## Zr2AuB2 (Cmmm)
DFT (r2SCAN) results
ΔH_f: -0.82 eV per atom

## Fe2MnGeN (I4/mcm)
DFT-PBEsol results
density of states within about 0.4 eV of the Fermi energy: 0.885 states/eV per atom
spin polarization around the Fermi energy: 13.54 %
maximum spin magnetic moment on a single atom: 1.223 μ_B

## Pb3SSeTe (P21/m), (010) surface, 8.7 Å film
hybrid DFT (HSE06) results
calculated minimum direct band gap: 1.783 eV

## RhPt5 (P4/mmm, #123)
DFT (r2SCAN) results
ΔH_f: -0.01 eV per atom

## GST124 (R3m, #160), titanium dopant on a germanium site, 1 in every 7 substituted
DFT (r2SCAN) results
remark: doubtful: it includes the strain energy of another functional's geometry
substitutional energy: -0.95 eV

## V5P3 (P6_3/mcm, #193), tellurium dopant on a phosphorus site, 1 in every 12 substituted
hybrid DFT (HSE06) results
substitutional energy: 3.87 eV

## Ta4Cr (I4/m), (100) surface, 10.8 Å film
DFT (r2SCAN) results
density of states within about 0.2 eV of the Fermi energy: 1.050 states/eV per atom

## Nb3AuN (R-3m, #166), indium dopant on a gold site, 1 in every 7 substituted
TM results
remark: doubtful: it includes the strain energy of another functional's geometry
substitutional energy: 0.31 eV

## Ti2NbAl9 (Immm), neutral N interstitial, 36-atom cell, from the pure elements
DFT-PBEsol results
formation energy E_f: -0.78 eV

## CoPdNi2 (R3m, #160)
EAM (force field) results
single-crystal elastic constant C44: 44.12 GPa
ν_H: 0.342
aggregate compressional wave velocity V_P: 4.792 km s⁻¹
shear sound speed (polycrystalline): 2.348 km s⁻¹
Debye temperature (elastic): 341.4 K

## Ca2MgPd2 (Immm, #71)
vdW-DF-cx results
remark: doubtful: it includes the strain energy of another functional's geometry
ΔH_f: -0.65 eV per atom

## Ba2SrAg (R3m), (11-20) surface, 6.8 Å film
PET-MAD-S 1.6 (machine-learned potential) results
surface formation energy: 0.41 J/m^2

## TiNi2ZnAl4 (I4/mmm, #139), vanadium dopant on a titanium site, 1 in every 4 substituted
r2SCAN+SOC results
remark: doubtful: it includes the strain energy of another functional's geometry
substitutional energy: 0.53 eV

## TaNb3C2N2 (P-6m2, #187)
DFT-PBEsol results
mean atomic volume: 10.7 Å³ per atom

## Fe3PtNi3(1 0 0) (I4mm, #107), 6.4-Å-thick slab
hybrid DFT (HSE06) results
remark: doubtful: the cell's symmetry or starting geometry may have kept it from a lower structure
work function φ: 4.15 eV

## Pd3Au4Bi (I4/mmm, #139), platinum dopant on a palladium site (next to 8 Au and 4 Pd), 1 in every 15 substituted
DFT (r2SCAN) results
unit-cell parameter a: 4.107 Å
c-axis lattice parameter: 16.81 Å
mean distance between the dopant and its 12 nearest neighbours: 2.848 Å
volumetric strain based on volume per atom: 0.038 %

## Zr3Ti2Zn (P4/mmm)
DFT-PBEsol results
mean atomic volume: 19.0 Å³ per atom

## Ga5N2P2Sb (Cm, #8), neutral phosphorus-site vacancy (site 2 of 2), supercell size: 30 atoms, reference: pure elements
hybrid DFT (HSE06) results
remark: doubtful: it includes the strain energy of another functional's geometry
formation energy E_f: 2.68 eV

## CdZn3S4(11-20) (R3m, #160), 9.6-Å-thick slab
HISS results
ionisation energy: 7.09 eV

## NaCaVO4 (Cmcm, #63), tungsten dopant on a vanadium site, 1 in every 4 substituted
LDA+U results
calculated width of the largest electronic gap close to E_F: 3.302 eV
calculated HOMO-LUMO energy gap ΔE_HL: 0.000 eV

## VRh (Cmmm), (100) surface, 14.4 Å film
DFT (r2SCAN) results
calculated E_gap: 0.00 eV

## BaLa4FeCu4O13 (P4/m, #83), neutral oxygen-site vacancy (next to 2 Fe), supercell size: 46 atoms, reference: pure elements
SOGGA results
remark: doubtful: it includes the strain energy of another functional's geometry
formation energy E_f: 2.64 eV

## MgCd2Zn3Se6 (Cm, #8), gallium dopant on a cadmium site (site 2 of 2), 1 in every 6 substituted
PET-OMat-S (machine-learned potential) results
substitutional energy: 0.63 eV

## CoNi2CuPt (C2, #5)
SOGGA results
total magnetic moment per atom: 0.63 Bohr magnetons per atom

## Nb2MoCN2 (P3m1, #156), neutral molybdenum-site vacancy, supercell size: 24 atoms, reference: pure elements
TM results
remark: doubtful: it includes the strain energy of another functional's geometry
formation energy E_f: 5.50 eV

## Pd4Ni, (001) slab, thickness ≈ 9 Å, indexed as {100} in the underlying cubic cell, Au substituted for the outermost Pd
SCAN+rVV10 results
work function φ: 5.42 eV

## In3Sn5 (Pmmm)
DFT-PBEsol results
unit-cell parameter a: 4.515 Å
unit-cell parameter b: 4.526 Å
c-axis lattice parameter: 10.24 Å

## Sc3Ru2NiSn3 (P-62m, #189)
PET-OMat-S (machine-learned potential) results
lowest optical phonon frequency at Γ (imaginary shown as negative): 90.54 cm^-1

## Sc2In3GaN6 (P3m1), Ge substituting for In (site 1 of 3), 1 in 9
MACE-MPA-0 (machine-learned potential) results
substitutional energy: 0.37 eV

## Cs2RbAsF6(1 1 0) (Fm-3m, #225), 10.0-Å-thick slab
DFT (r2SCAN) results
ionisation energy: 5.22 eV

## Ta2Pd (P4/nmm), neutral B interstitial, 24-atom cell, Ta-rich
DFT (r2SCAN) results
formation energy E_f: 0.44 eV

## Cs3TlGa2O6 (C2/m, #12)
DFT (LDA) results
remark: doubtful: it includes the strain energy of another functional's geometry
ΔH_f: -1.69 eV per atom